Task: estimate the TASK result for nitrogen vacancy near the interface of silicon (111) with Si₃N₄ (0.8 Å into the amorphous Si3N4 from interface 1, at a site bonded to 3 Si) (remark: one site in one model; a metastable level in HSE06; the same calculation in HSE06 missed its lab check).
Answer: E(0/-1) − EV, with EV of Si 0.81 eV

Q: What does r2SCAN give for a vacancy on the Si site near the interface of the HfO₂/SiO₂ layers on Si(110) (6.5 Å into the Si from interface 1, the upper (110) face of Si against SiO2, at a site bonded to 4 Si) (remark: one site in one model; a nearby site is lower; a lower state of another sort isn't counted; the same calculation in HSE06 missed its lab check)?
A: The E(-1/-2) − EV, with EV of Si is 0.70 eV.